Calculated properties

| Crystal | Symmetry | Functional | Theoretical G0W0 band gap without excitonic effects [eV] |
|---|---|---|---|
| Tl2Te3O7 | #2 | G0W0 from r2SCAN, before the exciton | 4.36 |
| tribarium silicate | #140 | G0W0 from r2SCAN, before the exciton | 5.76 |
| CsZnScS3 | #63 | G0W0 from r2SCAN, before the exciton | 3.91 |
| rock-salt barium oxide | #225 | G0W0 from r2SCAN, before the exciton | 3.85 |
| YAlTeO6 | #163 | G0W0 from r2SCAN, before the exciton | 6.60 |
| ordered Mg0.5Zn0.5TiO3 | #146 | G0W0 from r2SCAN, before the exciton | 5.42 |
| LuYO3 | #62 | G0W0 from r2SCAN, before the exciton | 6.70 |
| orthorhombic calcium titanate | #62 | G0W0 from r2SCAN, before the exciton | 4.24 |
| scheelite-type hafnium germanate | - | G0W0 from r2SCAN, before the exciton | 6.91 |
| Hf3SiO8 | I-42m | G0W0 from r2SCAN, before the exciton | 6.91 |
| rhombohedral lanthanum oxyfluoride | #166 | G0W0 from r2SCAN, before the exciton | 7.10 |
| magnesium orthotellurate | #148 | G0W0 from r2SCAN, before the exciton | 6.44 |